Simulation summary

| compound | symmetry | case | method | remark | result | experiment |
|---|---|---|---|---|---|---|
| Ga1 Sb1 Se1 Te2 | C2/m | - | BEEF-vdW | - | mean atomic volume 34.8 Å^3/atom | - |
| WPd2Ag | P4/mmm | - | EAM (force field) | - | lowest optical-branch frequency at the BZ center (negative for an imaginary mode) 69.99 1/cm | - |
| Hf2Al | P-62m | - | SOGGA | - | mean atomic volume 19.7 Å^3/atom | - |
| Ba1 C1 O3 | R3m | biaxially strained by -1% in the (0001) plane | r2SCAN+rVV10 | doubtful: it relaxed to a cell whose proportions differ from the given one's by over 8% | total energy per atom referenced to zero strain 0.830 meV atom⁻¹; average in-plane stress (tensile positive) -0.949 GPa | - |
| Ca1 Hf1 O6 Sc2 | R-3 | - | GGA-PBEsol | - | mean atomic volume 13.8 Å^3/atom | - |
| Al4 Cd1 P4 Te1 | R3m | uniaxial [11-20] strain of +1% | revTPSS | - | theoretical band gap 0.17 eV | - |
| As1 In5 Sb4 | R3m | - | SG4 | - | mean atomic volume 33.2 Å^3/atom | - |
| Au1 Ge4 Ni4 Pd1 Rh2 | I4mm | biaxially strained by +0.8% in the (001) plane | GGA-PBEsol | - | mean atomic volume 13.4 Å^3/atom | - |
| Cl6 Cs1 Li1 Sn1 | P312 | - | rev-vdW-DF2 | - | enthalpy of formation -1.54 eV atom⁻¹ | - |
| Nb3 Ru1 Ti1 | R3m | - | MS0 | - | mean density of states in a window of roughly ±0.4 eV centred on E_F 0.894 states/eV per atom; Ti4Ru–Nb4Ru mixing energy (R-3m endmembers as reference) 33.32 meV atom⁻¹ | - |
| Al1 Ga1 Mg1 | I4mm | - | GGA-PBEsol | - | mean density of states in a window of roughly ±0.2 eV centred on E_F 0.389 states/eV per atom; average v_F 11.39 10⁵ m/s; Voigt–Reuss–Hill shear modulus 14.68 GPa; VRH-averaged elastic modulus E 40.53 GPa; elastic tensor component C11 73.40 GPa; elastic tensor component C12 42.74 GPa | - |
| Te3 Ti1 | P21/m | at 2 GPa | LDA | - | mean density of states in a window of roughly ±0.2 eV centred on E_F 0.394 states/eV per atom | - |
| GaBNSb | Pmc21 | - | r2SCAN+SOC | - | mean atomic volume 17.2 Å^3/atom | - |
| Cd5 S6 Zn1 | P3m1 | - | BEEF-vdW | - | mean atomic volume 25.6 Å^3/atom | - |
| Be3 Mg2 S2 Se3 | R3m | - | r²SCAN | - | average electron effective mass 0.39 m₀ | - |
| Ge1 Si3 | P-4m2 | biaxially strained by +1.5% in the (001) plane | r²SCAN | - | total energy per atom referenced to zero strain 4.814 meV atom⁻¹; average in-plane stress (tensile positive) 2.514 GPa | - |
| Ge1 Mg1 N2 | I-42d | - | GGA-PBEsol | - | unit-cell parameter a 4.697 angstrom; lattice parameter c 8.536 angstrom; ρ_calc 4.406 g/cm^3; ⟨d_NN⟩ 1.926 angstrom | Ge1 Mg1 N2 (Pna21): density 4.41 g/cm³ (X-ray density, X-ray powder diffraction) |
| Ca2 O1 Te1 | P4/mmm | - | r²SCAN | - | mean atomic volume 24.8 Å^3/atom | - |
| Ag1 F8 Sc2 | C2/m | - | mBEEF | - | theoretical band gap 0.00 eV | - |
| MgHgSi2Sb4 | I-4 | - | MN15-L | doubtful | average electron effective mass 0.14 m₀ | - |
| D03 Fe3Al | - | biaxially strained by +2% in the (001) plane | LDA | - | mean density of states in a window of roughly ±0.2 eV centred on E_F 1.359 states/eV per atom; average v_F 1.528 10⁵ m/s; spin polarisation near the Fermi level 38.28 % | - |
| Au1 Ca1 Ge2 Li1 | I-4m2 | - | SG4 | - | mean density of states in a window of roughly ±0.2 eV centred on E_F 0.323 states/eV per atom | - |
| Pb3 Si1 | Pmma | - | GGA-PBEsol | without LO-TO splitting | highest Γ-point phonon frequency 269 1/cm | - |
| Hf2 Se8 Sn1 Zr1 | P3m1 | - | rVV10 | - | mean atomic volume 26.2 Å^3/atom | - |